DFT results

At the r²SCAN level, a (10-10) film of Ca2RhZn3 (about 9 Å thick (on the ordered crystal's own axes), with Y for the outermost Ca) shows a N(E) within ~0.2 eV of E$_F$ of 0.677 states/eV per atom.
At the HSE level, Ba2TiO4 (P21/c) shows a calculated largest eigenvalue gap in the neighborhood of the Fermi level of 5.760 eV and a calculated occupied-unoccupied gap of 5.760 eV.